First-principles data

amorphous In-Ga oxide (In:Ga = 1:2), In atom (with a share of the trapped electrons; neighbours O at 2.06, 2.12, 2.36 and 2.36 Å; nearest metal Ga at 2.60 Å; 3.05 Å from the defect) at interstitial H (charge -1; as a hydroxyl; nearest metals Ga at 2.5 Å, Ga at 2.6 Å, In at 2.8 Å, In at 3.0 Å and In at 3.1 Å) by LAK on r²SCAN geometries (remark: such values missed their lab check, which had only other elements; a learned potential made the glass; metals trap two of the electrons, and in HSE06 such forms are almost never as stable as charge +1; includes a lasting rearrangement of the glass) -> ¹¹⁵In NQCC (C_Q) -422 MHz, EFG asymmetry parameter η 0.82
amorphous In2O3, In atom (bonded to 6 O; 2.93 Å from the defect) at interstitial H (charge +1; as a hydroxyl; nearest metals In at 2.6 Å, In at 2.7 Å, In at 2.7 Å, In at 2.9 Å and In at 2.9 Å) by LAK on r²SCAN geometries (remark: such values missed their lab check, which had only other elements; a learned potential made the glass) -> ¹¹⁵In NQCC (C_Q) -93 MHz
amorphous indium gallium oxide with an atomic In:Ga ratio of 3:1, In atom (bonded to 5 O at 2.11 to 2.38 Å), sample 7, generated by quenching, no defect introduced by HSE06 on r²SCAN geometries (remark: such values missed their lab check, which had only other elements; a learned potential made the glass; the sign means little, as η is near 1) -> ¹¹⁵In NQCC (C_Q) 171 MHz
amorphous In-Ga-Zn oxide (In:Ga:Zn = 3:1:1), In atom (bonded to 6 O; to 5 O without the defect; 3.44 Å from the defect) at interstitial H (charge -1; as a hydroxyl; nearest metals In at 2.6 Å, Zn at 2.8 Å, In at 2.8 Å, In at 2.9 Å and In at 3.0 Å) by HSE06 on r²SCAN geometries (remark: such values missed their lab check, which had only other elements; a learned potential made the glass; it may ionize in a larger cell; metals trap two of the electrons, and in HSE06 such forms are almost never as stable as charge +1; includes a lasting rearrangement of the glass) -> ¹¹⁵In NQCC (C_Q) -199 MHz
amorphous In-Ga-Zn oxide (In:Ga:Zn = 5:1:6), In atom (bonded to 5 O at 2.06 to 2.38 Å), defect-free, quenched sample 7 by HSE06 on r²SCAN geometries (remark: such values missed their lab check, which had only other elements; a learned potential made the glass; the sign means little, as η is near 1) -> ¹¹⁵In NQCC (C_Q) -289 MHz
amorphous indium zinc oxide with an atomic In:Zn ratio of 5:1, In atom (with a share of the trapped electrons; neighbours O at 2.13, 2.19 and 2.36 Å; nearest metal Zn at 2.66 Å; 3.1 Å from the defect) at interstitial H (charge -1; as a hydroxyl; nearest metals Zn at 2.3 Å, Zn at 2.6 Å, In at 2.7 Å, In at 2.7 Å and In at 3.0 Å) by LAK on r²SCAN geometries (remark: such values missed their lab check, which had only other elements; a learned potential made the glass; it may ionize in a larger cell; metals trap two of the electrons, and in HSE06 such forms are almost never as stable as charge +1; includes a lasting rearrangement of the glass) -> ¹¹⁵In NQCC (C_Q) -364 MHz, EFG asymmetry parameter η 0.74
amorphous indium gallium zinc oxide with an atomic ratio of In:Ga:Zn = 10:1:1, In atom (bonded to 4 O at 2.06 to 2.15 Å), sample 6, generated by quenching, no defect introduced by r²SCAN (remark: such values missed their lab check, which had only other elements; a learned potential made the glass) -> ¹¹⁵In NQCC (C_Q) 308 MHz, EFG asymmetry parameter η 0.36
amorphous In-Ga-Zn oxide (In:Ga:Zn = 4:1:1), In atom (bonded to 6 O; 3.89 Å from the defect) at an O vacancy holding one H (charge -1; as H on metal; the missing O was bonded to 4 In; nearest metals In at 1.6 Å, In at 2.0 Å, In at 2.3 Å, In at 2.7 Å and In at 3.8 Å) by r²SCAN (remark: such values missed their lab check, which had only other elements; a learned potential made the glass; it may ionize in a larger cell; metals trap two of the electrons, and in HSE06 such forms are almost never as stable as charge +1) -> ¹¹⁵In NQCC (C_Q) -202 MHz, EFG asymmetry parameter η 0.60
amorphous indium zinc oxide with an atomic In:Zn ratio of 1:3, In atom (bonded to 6 O; 3.98 Å from the defect) at an O vacancy (charge 0; the missing O was bonded to 2 In and 2 Zn; nearest metals In at 1.5 Å, In at 2.0 Å, Zn at 2.5 Å, Zn at 2.9 Å and Zn at 3.0 Å) by r²SCAN (remark: such values missed their lab check, which had only other elements; a learned potential made the glass; includes a lasting rearrangement of the glass) -> ¹¹⁵In NQCC (C_Q) -67 MHz, EFG asymmetry parameter η 0.85
amorphous In-Zn oxide (In:Zn = 2:1), In atom (bonded to 6 O; 3.62 Å from the defect) at interstitial H (charge -1; as H on metal; nearest metals In at 1.7 Å, Zn at 1.8 Å, In at 2.1 Å, In at 3.3 Å and In at 3.4 Å) by LAK on r²SCAN geometries (remark: such values missed their lab check, which had only other elements; a learned potential made the glass; usually not the lowest form at this charge; the sign means little, as η is near 1) -> ¹¹⁵In NQCC (C_Q) 222 MHz
amorphous indium gallium oxide with an atomic In:Ga ratio of 1:5, In atom (bonded to 6 O; 3.97 Å from the defect) at interstitial H (charge -1; as H on metal; nearest metals Ga at 1.5 Å, Ga at 2.2 Å, Ga at 2.6 Å, Ga at 3.2 Å and Ga at 3.3 Å) by r²SCAN (remark: such values missed their lab check, which had only other elements; a learned potential made the glass; usually not the lowest form at this charge) -> ¹¹⁵In NQCC (C_Q) 215 MHz, EFG asymmetry parameter η 0.86
amorphous In-Ga oxide (In:Ga = 1:1), In atom (bonded to 4 O; to 5 O without the defect; 2.55 Å from the defect) at an O vacancy holding one H (charge +1; as H on metal; the missing O was bonded to 3 In and 1 Ga; nearest metals In at 2.0 Å, In at 2.1 Å, Ga at 2.4 Å, In at 2.6 Å and In at 3.8 Å) by HSE06 on r²SCAN geometries (remark: such values missed their lab check, which had only other elements; a learned potential made the glass) -> ¹¹⁵In NQCC (C_Q) 250 MHz
amorphous indium gallium oxide with an atomic In:Ga ratio of 2:1, In atom (bonded to 5 O; 3.20 Å from the defect) at an O vacancy holding one H (charge +1; as H on metal; the missing O was bonded to 1 In and 2 Ga; nearest metals In at 1.6 Å, Ga at 1.9 Å, Ga at 3.2 Å, In at 3.2 Å and Ga at 3.3 Å) by r²SCAN (remark: such values missed their lab check, which had only other elements; a learned potential made the glass; includes a lasting rearrangement of the glass) -> ¹¹⁵In NQCC (C_Q) -233 MHz, EFG asymmetry parameter η 0.30
amorphous In-Ga-Zn oxide (In:Ga:Zn = 1:1:4), In atom (bonded to 4 O; 4.00 Å from the defect) at interstitial H (charge -1; as H on metal; nearest metals Zn at 1.6 Å, Zn at 1.7 Å, Ga at 3.0 Å, Ga at 3.1 Å and Zn at 3.6 Å) by HSE06 on r²SCAN geometries (remark: such values missed their lab check, which had only other elements; a learned potential made the glass; usually not the lowest form at this charge) -> ¹¹⁵In NQCC (C_Q) 263 MHz
amorphous indium zinc oxide with an atomic In:Zn ratio of 1:1, In atom (bonded to 6 O at 2.09 to 2.51 Å), sample 5, generated by quenching, no defect introduced by HSE06 on r²SCAN geometries (remark: such values missed their lab check, which had only other elements; a learned potential made the glass) -> ¹¹⁵In NQCC (C_Q) 256 MHz
amorphous indium gallium zinc oxide with an atomic ratio of In:Ga:Zn = 2:3:1, In atom (bonded to 5 O and 1 H; to 6 O without the defect; 2.33 Å from the defect) at an O vacancy holding one H (charge +1; as H on metal; the missing O was bonded to 1 In, 2 Ga and 1 Zn; nearest metals Ga at 2.0 Å, Zn at 2.1 Å, In at 2.3 Å, Ga at 2.4 Å and Ga at 3.4 Å) by LAK on r²SCAN geometries (remark: such values missed their lab check, which had only other elements; a learned potential made the glass; includes a lasting rearrangement of the glass) -> ¹¹⁵In NQCC (C_Q) 335 MHz
amorphous indium gallium zinc oxide with an atomic ratio of In:Ga:Zn = 1:3:2, In atom (bonded to 5 O; to 6 O without the defect; 2.44 Å from the defect) at an O vacancy with one H 2.1 Å away (charge -1; as H on metal; the missing O was bonded to 1 In, 1 Ga and 1 Zn; the metals nearest to the vacant site are Zn at 1.5 Å, Ga at 1.6 Å, In at 2.4 Å, Ga at 3.1 Å and Zn at 3.3 Å) by LAK on r²SCAN geometries (remark: such values missed their lab check, which had only other elements; a learned potential made the glass; the structure isn't a minimum in HSE06; metals trap two of the electrons, and in HSE06 such forms are almost never as stable as charge +1) -> ¹¹⁵In NQCC (C_Q) -202 MHz
amorphous indium zinc oxide with an atomic In:Zn ratio of 1:2, In atom (bonded to 6 O; 2.80 Å from the defect) at interstitial H (charge +1; as a hydroxyl; nearest metals Zn at 2.4 Å, Zn at 2.4 Å, Zn at 2.5 Å, Zn at 2.6 Å and In at 2.8 Å) by HSE06 on r²SCAN geometries (remark: such values missed their lab check, which had only other elements; a learned potential made the glass) -> ¹¹⁵In NQCC (C_Q) 132 MHz
amorphous In-Ga-Zn oxide (In:Ga:Zn = 5:1:3), In atom (bonded to 5 O at 2.08 to 2.32 Å) (the lower in coupling of 2 such), defect-free, quenched sample 6 by r²SCAN (remark: such values missed their lab check, which had only other elements; a learned potential made the glass) -> ¹¹⁵In NQCC (C_Q) 231 MHz, EFG asymmetry parameter η 0.88
amorphous indium gallium zinc oxide with an atomic ratio of In:Ga:Zn = 2:1:1, In atom (bonded to 5 O and 1 H; to 6 O without the defect; 2.02 Å from the defect) at an O vacancy with one H 2.6 Å away (charge -1; as H on metal; the missing O was bonded to 1 In, 1 Ga and 2 Zn; the metals nearest to the vacant site are Ga at 1.6 Å, In at 1.7 Å, Zn at 2.2 Å, Zn at 2.3 Å and Zn at 3.6 Å) by LAK on r²SCAN geometries (remark: such values missed their lab check, which had only other elements; a learned potential made the glass; metals trap two of the electrons, and in HSE06 such forms are almost never as stable as charge +1; the sign means little, as η is near 1) -> ¹¹⁵In NQCC (C_Q) 186 MHz
amorphous In-Ga-Zn oxide (In:Ga:Zn = 3:2:1), In atom (bonded to 5 O; 3.02 Å from the defect) at interstitial H (charge +1; as a hydroxyl; nearest metals Ga at 2.2 Å, Ga at 2.4 Å, Zn at 2.5 Å, In at 3.0 Å and In at 3.0 Å) by HSE06 on r²SCAN geometries (remark: such values missed their lab check, which had only other elements; a learned potential made the glass) -> ¹¹⁵In NQCC (C_Q) 250 MHz
amorphous InGaZnO4 of low density (5.24 g/cm³), In atom (bonded to 5 O; 3.43 Å from the defect) at an O vacancy with one H 4.2 Å away (charge -1; as H on metal; the missing O was bonded to 2 In and 1 Zn; the metals nearest to the vacant site are In at 1.6 Å, In at 1.8 Å, Zn at 2.2 Å, Zn at 2.6 Å and In at 3.4 Å) by r²SCAN (remark: such values missed their lab check, which had only other elements; a learned potential made the glass; metals trap two of the electrons, and in HSE06 such forms are almost never as stable as charge +1) -> ¹¹⁵In NQCC (C_Q) 105 MHz, EFG asymmetry parameter η 0.08